Calculated properties

Li2BaAsP in I4mm | optB86b-vdW (remark: doubtful: it includes the strain energy of another functional's geometry) | E_f: -0.91 eV atom⁻¹
PdBi2 in Pa-3 | DFT (PBEsol) | E_f: -0.21 eV atom⁻¹
Sc2TiN2 in R-3m | DFT (PBEsol) | E_f: -1.63 eV atom⁻¹
Zr3NbN2 in Amm2 | MS-PBEl (remark: doubtful: it includes the strain energy of another functional's geometry) | E_f: -1.12 eV atom⁻¹
Ba3Sc2Cu2O5S2 in I4/mmm | DFT (r2SCAN) | E_f: -2.66 eV atom⁻¹
Rb2SeBr4 in I4/mmm | PET-OMat-S (machine-learned potential) | E_f: -1.22 eV atom⁻¹
Ta2TiN3 in Cm | hybrid DFT (HSE06) | E_f: -1.34 eV atom⁻¹
BaSrSTe in R3m | rSCAN | E_f: -2.19 eV atom⁻¹
ordered Sn0.2Ge0.8S0.2Se0.8 in R3m | vdW-DF3-opt1 (remark: doubtful: it includes the strain energy of another functional's geometry) | E_f: -0.29 eV atom⁻¹
ordered GaP0.25As0.5Sb0.25 in R3m | r²SCAN+SOC | E_f: -0.37 eV atom⁻¹
Ta2Ru2RhCo3 in C2/m | hybrid DFT (HSE06) | E_f: -0.05 eV atom⁻¹
ordered Ba0.5Sr0.25Ca0.25 in Pmmm | DFT (PBEsol) | E_f: 0.02 eV atom⁻¹